When a shorted capacitor of polar (Pca21) Hf0.5Zr0.5O2 (111) between Ru(0001) electrodes (6 cation planes thick, ordered alloy, hcp Ru strained to fit the film, abrupt single-domain model, polarization counted from cubic fluorite, with 1/2 N added for each outermost cation at its top interface, polarized toward the top interface) is calculated with r2SCAN+rVV10 (remark: not checked against measurements; includes any change in the interface's reconstruction), the formation energy with respect to the stoichiometric interface and N₂ at 0 K, without corrections is -1.15 eV per N added.
We ran PBEsol with a finer k-mesh on r2SCAN+rVV10 geometries on a shorted capacitor of polar (Pca21) Hf0.5Zr0.5O2 (001) between Mo(110) electrodes (8 cation planes thick, ordered alloy, bcc Mo strained to fit the film, abrupt single-domain model, polarization counted from cubic fluorite, with 1/2 N added for each outermost cation at its top interface, polarized toward the top interface) (remark: not checked against measurements; includes any change in the interface's reconstruction) and found that its formation energy with respect to the stoichiometric interface and N₂ at 0 K, without corrections is -2.21 eV per N added.